First-principles data

formula, symmetry, case, experiment, functional, remark, result
Y2Pt5P2, "P4/mmm, tetragonal", -, -, PBEsol, -, Hill shear modulus 45.27 GPa; Young's modulus E in the Hill approximation 125.0 GPa; elastic modulus C11 223.2 GPa; elastic modulus C12 129.3 GPa; elastic modulus C13 154.6 GPa; elastic modulus C33 259.5 GPa
Ta4RhSi, "I422, tetragonal", -, -, MACE-MPA-0 (machine-learned potential), -, ΔE_f -0.43 eV/atom
zirconium disulfide, -, nanosheet, -, r²SCAN, -, mean in-plane stiffness (2D Young's modulus) 79.12 N/m
MnPtNi2, "P4/mmm, tetragonal", external pressure of 2.5 GPa, -, r²SCAN, -, electronic DOS in a window of about ±0.2 eV centered on the Fermi energy 0.503 states/eV per atom; ⟨v_F⟩ 4.902 10⁵ m/s; degree of spin polarisation around E_F -13.01 %; largest atomic spin magnetic moment 3.771 μ_B
InGa3Sb2As2, P3m1, +2.4% uniaxial strain along [1-100], -, PBEsol, -, calculated bandgap energy 0.00 eV
Rb2MoOCl5, "I4mm, tetragonal", lattice parameters set to K2MoOCl5 values, -, PBEsol, -, reciprocal of the direction-averaged inverse hole effective mass 2.071 m₀; largest atomic spin magnetic moment 0.806 μ_B
Sc2AuAl, "P4/mmm, tetragonal", -, -, PET-MAD-S 1.6 (machine-learned potential), -, ΔE_f -0.67 eV/atom
C10H4Cl2N2S, "P-1, triclinic", external pressure of 6 GPa, -, r²SCAN, -, calculated bandgap energy 1.23 eV
scheelite-type barium tungstate, -, -, formation enthalpy -2.91 eV/atom (298 K), TPSS, doubtful: it includes the strain energy of another functional's geometry, ΔE_f -2.60 eV/atom
CrMn2Pt, Fm-3m, -, -, PBEsol, doubtful, ΔE_f -0.03 eV/atom
Y5ScPt3Pd3, "Imm2, orthorhombic", -, -, r2SCAN+SOC, -, electronic DOS in a window of about ±0.4 eV centered on the Fermi energy 0.561 states/eV per atom
HfSnPtS6, "P-31m, trigonal", -, -, r2SCAN+rVV10, -, density 5.768 g/cm^3; mean nearest-neighbour distance 2.441 Å; unit-cell parameter a 6.197 Å; c 11.85 Å
Fe2NiB2, "P4/mbm, tetragonal", -, -, HISS, -, electronic DOS in a window of about ±0.2 eV centered on the Fermi energy 0.218 states/eV per atom; degree of spin polarisation around E_F -30.09 %; largest atomic spin magnetic moment 2.763 μ_B
V4CrNi3, "P4/mmm, tetragonal", -, -, r²SCAN, -, calculated bandgap energy 0.00 eV
Bi3GaS3Te3, "Pm, monoclinic", "+2.4% (001) biaxial strain, out-of-plane dimension fixed", -, HSE06, -, calculated minimum direct band gap 1.318 eV; optical transition energy (median) 3.577 eV
Na6CdSn2, C2/m, at 2 GPa, -, r²SCAN, -, unit-cell parameter a 9.916 Å; b-axis lattice constant 5.342 Å; c 8.958 Å; density 3.429 g/cm^3; mean nearest-neighbour distance 2.972 Å; smallest first-neighbour distance of sodium 3.073 Å